Q: What does PET-MAD-S 1.6 (machine-learned potential) give for tetragonal tungsten molybdenum oxide WMoO6 (P4/n) (+1.2% biaxial strain in the (001) plane)?
A: The energy relative to the unstrained structure is 1.970 meV/atom and the avg. in-plane stress (+ = tension) is 1.757 GPa.

Task: estimate the PBEsol result for cubic zinc scandium oxide ZnSc2O4 (Fd-3m).
Answer: heat of formation -2.98 eV/atom

Q: What does PBE+D3(BJ) give for monoclinic BiSbSeTe2 (P21/m) (+1.6% biaxial strain in the (010) plane) (remark: without LO-TO splitting)?
A: The top zone-centre optical mode is 170 cm-1.

Task: estimate the PBE result for monoclinic barium ruthenium tin oxide Ba2RuSnO6 (C2/m) (on the lattice of Sr2RuSnO6).
Answer: magnetization M 0.20 μB/atom

Q: What does PBEsol give for trigonal Cr2HfCN2 (P3m1)?
A: The near-Fermi-level density of states (DOS, window half-width ≈ 0.2 eV) is 0.546 states/eV per atom, the spin polarisation of the electronic states near the Fermi level is 48.13 % and the largest single-site spin moment (m_max) is 2.176 μ_B.

Task: estimate the SCAN result for HfTa4C2N3 (R3m) (at 8 GPa).
Answer: calculated energy gap 0.00 eV

Q: What does LDA give for rhombohedral indium scandium oxide InScO3 (R3c)?
A: The G_VRH is 74.02 GPa, the Hill-averaged Young's modulus is 196.4 GPa, the elastic stiffness coefficient c11 is 315.5 GPa, the elastic stiffness coefficient c12 is 168.1 GPa and the elastic stiffness coefficient c13 is 130.2 GPa.

Task: estimate the PET-OMat-S (machine-learned potential) result for monoclinic MgScGaSnN4 (Pm) (remark: without LO-TO splitting).
Answer: top zone-centre optical mode 649 cm-1